Computed values

DFT-PBEsol predicts that TaVSe5 [I4mm] has a density of states within about 0.2 eV of the Fermi level of 0.605 states/eV per atom, a spin polarisation near the Fermi level of 29.67 % and a largest spin moment on one atom of 0.807 μB.
DFT-PBEsol gives SrRu2ZrO6 [Fm-3m] a density of states within about 0.2 eV of the Fermi level of 0.737 states/eV per atom, a spin polarisation near the Fermi level of -51.48 % and a largest spin moment on one atom of 0.518 μB.